harmonic transition-state theory on RPBE//rev-vdW-DF2 predicts that H2O* → OH* + H* on Ir(111) precovered with 7.8 CO/nm² (lateral cell area: 1.03 nm²) (remark: the layer rearranges into a higher form than its reference, and a lower one may exist; the reactant is unbound in this method, so this means little) has a log₁₀ of the forward rate constant kf (s⁻¹) at 200 °C of 3.1, a log₁₀ of the forward rate constant kf (s⁻¹) at 300 °C of 4.7 and a log₁₀ of the forward rate constant kf (s⁻¹) at 400 °C of 5.8.
r²SCAN ΔSCF on HSE06 geometries predicts that an Al atom (bonded to 4 O at 1.71 to 1.83 Å; 3.0 Å from the defect's centre; 5.4 Å into the amorphous Al2O3 from the interface) at an O vacancy (charge 0; 5.2 Å into the amorphous Al2O3 from the interface) in a stack of amorphous Al2O3 on amorphous SiO2 (remark: atoms' shifts narrowly missed their lab check; one small model of the interface; the frozen core made Al's shifts 12% off in test molecules) has a change in the same atom's Al 2p binding energy on introducing the defect of -0.22 eV.
PBE0-D3(BJ)/SMD//B3LYP-D4 predicts that OH⁻ attack on a Si(OH)3-Ge(SiH3)3 cluster representing SiGe with Si–Ge bond rupture in aqueous medium (1 M etchant, 3 more waters treated explicitly, associative channel) (remark: this method missed its lab check; ωB97M-V's barriers for Ge and SiGe are far above those from measured etch rates) has a largest free energy barrier at 25 °C measured from the reactants or any preceding minimum of 64.8 kJ/mol and a log10 of the Eyring rate constant per bond (s⁻¹) at 25 °C and 1 M etchant of 1.4.
PBEsol on HSE06 geometries gives the point defect Lu_Hf in monoclinic HfO2 (charge 0, spin 1/2, about C1 symmetry, nucleus: O with 3 Hf at 2.04 to 2.20 Å, 2.69 Å from the atom with the most spin) (remark: a lower, rearranged state exists) an isotropic hyperfine interaction with the oxygen-17 nucleus of -6.66 MHz, an anisotropic part b of the ¹⁷O hyperfine interaction (A∥ = a_iso + 2b) of -12.4 MHz, an electric quadrupole interaction constant eQV_zz/h of O-17 of -1.52 MHz and a ∫(ρ↑ − ρ↓) dV over the atom's Voronoi cell of 0.079 electrons.
PBEsol on r²SCAN geometries predicts that Mn migration by the vacancy mechanism in VN in P-6m2 (on N's site, paired with a vacancy of N) (remark: not checked against measurements) has a vacancy–solute binding energy, positive for attraction of 0.45 eV.
LAK ΔSCF on r²SCAN geometries gives an O atom (neighbours Ga at 1.86 Å (which has 4 O), Ga at 1.87 Å (4 O), In at 2.10 Å (4 O); 2.46 Å from the defect) at interstitial H (charge -1; as H on metal; nearest metals Ga at 1.8 Å, In at 1.9 Å, Ga at 2.8 Å, Ga at 3.0 Å and Zn at 3.2 Å) in amorphous In-Ga-Zn-O (In:Ga:Zn = 1:4:1) (remark: not checked against measurements; a learned potential made the glass; usually not the lowest form at this charge; without the cell's charged background, about 0.2 eV higher per unit of positive charge) an O 1s XPS binding energy shift vs. the mean over O atoms in the defect-free film of -0.48 eV.
RPBE predicts that Zn adatom at a close-packed Ag(100) step (remark: the same calculation in r2SCAN+rVV10 missed its lab check on barriers) has a terrace hopping barrier, upper terrace of 0.211 eV, an Ed for hopping along the lower side of the step edge of 0.216 eV, a step-descent barrier by hopping, from the upper step edge of 0.206 eV, an Ehrlich–Schwoebel barrier for hopping (step-descent saddle energy minus terrace saddle energy) of 0.065 eV, a descent saddle-point energy for the exchange mechanism, relative to the upper-edge adsorption site of 0.322 eV and an ES barrier for descent by exchange, E_saddle(step) − E_saddle(terrace) of 0.180 eV.
DFT (r2SCAN) predicts that the Al_Y-Hf_Y associate in cubic Y2O3 in Ia-3 (net charge -1, two Y sites with Y–O bond lengths of 2.25–2.33 Å (×6) and 2.28 Å (×6) respectively) has an Y Bader charge (one atom, 3.3 Å from the defect center) of 2.16 e, an average net Bader charge of 3 oxygen atoms at a distance of 3.3 Å from the defect centre of -1.44 e, an Y Bader charge (one atom, 3.8 Å from the defect center) of 2.17 e, an Y Bader charge (one atom, 4.0 Å from the defect center) of 2.20 e, an O Bader charge (one atom, 4.4 Å from the defect center) of -1.45 e and an Y Bader charge (one atom, 4.5 Å from the defect center) of 2.16 e.
r²SCAN ΔSCF gives a Ti atom (bonded to 5 N at 2.05 to 2.13 Å; 2.2 Å from the defect's centre; 4.2 Å into the electrode from the electrode's outer plane against the amorphous HfO2) at an N vacancy (4.2 Å into the electrode from the electrode's outer plane against the amorphous HfO2) in a stack of TiN(001)/a-HfO2/a-SiO2/TiN(001) with 1.7 nm⁻² of excess O (remark: atoms' shifts narrowly missed their lab check; one small model of the interface; the stack has a lower, rebuilt form) a Ti 2p3/2 core-electron binding energy (CEBE) from the Fermi level, with one-line calibration to experiment of 454.89 eV and a Ti 2p XPS peak shift on the binding-energy scale, measured from the mean position inside the defect-free electrode of -0.24 eV.
r²SCAN ΔSCF on r²SCAN+rVV10 geometries predicts that a Ga atom (in C2H6GaO3; bonded to O and C, and to 2 O of the surface) of the adsorbed product of the step O-GaMe2* + O3 → O-GaMe(OOOMe)* (earlier: GaMe3 binds at O-H and loses Me as CH4) on hydroxylated (010) surface of β-Ga2O3 with OH densities of 5.8 nm⁻² (terminal) and 5.8 nm⁻² (bridging) (adsorbed at an areal density of 0.73/nm²) (remark: its lab check passed, but had no case like this; the product may have lower forms) has a Ga 2p3/2 binding energy shift relative to the substrate peak of 0.48 eV, a ΔBE_initial(Ga 2p3/2) vs. substrate peak of 0.49 eV and a final-state contribution to the Ga 2p3/2 core-level shift relative to the substrate peak of -0.01 eV.
B3LYP-D4/C-PCM predicts that the third intermediate in the aqueous cleavage of the Si-N bond of SiF3-N(CH3)SiH3 (a cluster model of SiCN) by F⁻ (3 further explicit waters, etchant at 1 mol/L, associative path; at this point: adduct) has a r(Si–N_leaving) of 2.027 Å, a new-bond length d(Si–O) of 1.742 Å and an angle subtended at the central atom by the added group and the leaving group of 89 degrees.
binary-encounter-Bethe (BEB) theory on G0W0 levels//ωB97X-D3(BJ) predicts that gaseous HCNH (name: iminomethyl radical) (remark: this method missed its lab check) has a peak value of the total electron ionisation cross-section Q_ion of 4.52 Å².
harmonic transition-state theory on optB88-vdW//rev-vdW-DF2 gives Ni(PF3)3* → Ni(PF3)2* + PF3* on the Ni/Si-terminated NiSi(010) surface (b < a < c) (remark: the same calculation in rev-vdW-DF2 missed its lab check on barriers; the surface itself rearranges) a log₁₀ of the forward rate constant kf (s⁻¹) at 200 °C of 10.1, a log₁₀ of the forward rate constant kf (s⁻¹) at 300 °C of 10.4 and a log₁₀ of the forward rate constant kf (s⁻¹) at 400 °C of 10.7.
PBEsol on rescaled r²SCAN geometries gives a free-standing 1.02 nm diameter [100] nanowire of Nb3Al in Pm-3n (24 atoms per repeat, as Al6Nb18) a largest local magnetic moment on any atom of 0.30 μB, a minimum local magnetic moment (negative if antiparallel to the largest) of -0.08 μB and a sum of local magnetic moments per 24-atom cell of 0.91 μB.
LAK on r²SCAN geometries predicts that an O atom (bonded to 1 In and 3 Zn; 2.99 Å from the defect) at an O vacancy with one H 2.9 Å away (charge -1; as H on metal; the missing O was bonded to 2 Ga and 1 Zn; the metals nearest to the vacant site are In at 2.1 Å, In at 2.1 Å, Zn at 2.2 Å, Zn at 3.3 Å and Ga at 3.4 Å) in amorphous In-Ga-Zn oxide (In:Ga:Zn = 2:1:2) (remark: such values missed their lab check; a learned potential made the glass; it may ionize in a larger cell; metals trap two of the electrons, and in HSE06 such forms are almost never as stable as charge +1; includes a lasting rearrangement of the glass) has a ¹⁷O QCC (C_Q) of -1.33 MHz.
r²SCAN+rVV10 predicts that the removal of one surface atom as AuF(g) on initially unpassivated gold (100) surface with fluorine adsorbed to an areal density of 11.9 atoms/nm² (A = 1.34 nm² per surface cell) (remark: not checked against measurements; a rebuilt layer, which a real surface needn't reach; an upper bound) has a removal energy at the easiest site found, with any ligands taken from the surface of 3.25 eV.
transition-state theory on HSE06-D3(BJ)//r²SCAN+rVV10 gives the reaction N-H* + N-AlMe(OiPr)* → (N)2Al(OiPr)* + CH4 (later ligand exchange; following N-H* + AlMe2(OiPr) → N-AlMe(OiPr)* + CH4; the grafted Al is bonded to one N and two NH2 of the surface) on β-Si3N4(0001) functionalized with 6.0 NH2 and 6.0 NH per square nanometer (lateral cell size 1.50 nm²) (remark: r2SCAN+rVV10 missed its lab check on barriers; a higher saddle may lie on the way; other bonds change too) a decimal log of the per-second rate constant for surmounting the reaction barrier at 100 °C of 0.5, a decimal log of the per-second rate constant for surmounting the reaction barrier at 200 °C of 3.2, a decimal log of the per-second rate constant for surmounting the reaction barrier at 300 °C of 5.0 and a decimal log of the per-second rate constant for surmounting the reaction barrier at 400 °C of 6.2.
PBE0-D3(BJ)//ωB97X-D3(BJ) predicts that the WO(NH2)Cl3···NH3 precursor complex on the gas-phase protolysis pathway to WO(NH2)2Cl2 + HCl (S = 0) (remark: not checked against measurements) has an enthalpy relative to the separated reactants at 298 K of -97.8 kJ/mol.
LAK on r²SCAN geometries gives In-site-doped In2O3 (Ia-3) with [Hf]/([Hf] + [In]) = 1.56% (4.8×10²⁰ cm⁻³) (neutral dopants periodically arranged on sites of symmetry 2 with 6-fold oxygen coordination, undoped lattice constants from r2SCAN, SOC omitted) (remark: not checked against measurements; another form is close in energy, and other methods may prefer it) a scattering potential of the dopant for conduction electrons (product of cell volume and r.m.s. matrix element, wave vector change 0.54 Å⁻¹, 0.99 eV from the band edge) of 44 eV Å³.
a mean-field microkinetic model on r²SCAN+rVV10//rev-vdW-DF2 (worse than guessing on published processes) gives thermal ALD of NiAl on Al-terminated NiAl(100) from Ni(CO)4, then Al(CH3)3, then H2 (doses: 10 Pa for 2 s then 100 Pa for 10 s then 100 Pa for 10 s, with 5 s purges) (remark: this model missed its lab check; growth from the precursor alone may be false; the model has no sink for the precursor's carbon, so any that stays limits growth; saturation is unsure, as dense layers rebuild the surface; unlimited, CVD-like growth from an endless supply of gas, off the film's composition, with solid C favoured; the precursor alone deposits more if its residues can form a compound) a net Al deposition per ALD cycle at 300 °C of 13 atoms/nm² and a net Ni deposition per ALD cycle at 300 °C of 8.9 atoms/nm².
r²SCAN+rVV10 gives (001)-oriented polar orthorhombic Hf0.5Zr0.5O2 (space group Pca2_1) between short-circuited titanium-terminated TiN(111) electrodes (8 cation planes thick, ordered alloy, rock-salt TiN strained to fit the film, abrupt single-domain model, polarization counted from cubic fluorite, with Ru in place of the metal of the electrode's first plane at its top interface, polarized toward the top interface, at the interface that the polarization points away from) (remark: not checked against measurements) a number of contacts from film Hf to electrode Ti, normalized by interface area of 12.6 per nm², a shortest Hf(film)–Ti(electrode) distance of 2.97 Å and a ⟨d⟩ of Hf(film)–Ti(electrode) contacts of 3.43 Å.
PBEsol on HSE06 geometries predicts that Al on Hf's site next to F on O's site in HfZrO4 in Pc (polar orthorhombic phase, Hf and Zr in alternate (001) planes, charge -1, spin 1/2, on the O site with 2 Hf and 1 Zr at a mean 2.11 Å, about C1 symmetry, nucleus: Zr with 7 O at 2.07 to 2.26 Å, 3.52 Å from the atom with the most spin) (remark: hardly checked against measurements for such a metal; much of the isotropic part may be the PAW potential's error; the isotropic part is numerically unsure by about 3 MHz; the orbital term is left out, and may be large; the isotropic part lacks core polarization) has an isotropic hyperfine parameter a for zirconium-91 of -15.4 MHz.
harmonic transition-state theory on r²SCAN+rVV10//rev-vdW-DF2 gives the reaction CH3CH(CH3)NC(CH)NCH(CH3)CH3* → CH3CH(CH3)NC(C)NCH(CH3)CH3* + H* on Co/Si-terminated CoSi2(110) (remark: the same calculation in rev-vdW-DF2 missed its lab check on barriers) a log₁₀ of the forward rate constant kf (s⁻¹) at 200 °C of 9.5, a log₁₀ of the forward rate constant kf (s⁻¹) at 300 °C of 10.2, a log₁₀ of the forward rate constant kf (s⁻¹) at 400 °C of 10.7 and a log10 of the reverse rate coefficient in s⁻¹ per surface site at 300 °C, for unit coverages of the reacting species of 9.1.
binary-encounter-Bethe (BEB) theory on G0W0 levels//ωB97X-D3(BJ) gives gaseous ZrHF (name: fluorohydridozirconium) (remark: not checked against measurements) a 50 eV total electron ionisation (EI) cross-section of 7.28 Å², a 70 eV total electron ionisation (EI) cross-section of 7.46 Å², a 100 eV total electron ionisation (EI) cross-section of 7.17 Å², a 200 eV total electron ionisation (EI) cross-section of 5.70 Å², a 500 eV total electron ionisation (EI) cross-section of 3.40 Å² and a 1000 eV total electron ionisation (EI) cross-section of 2.08 Å².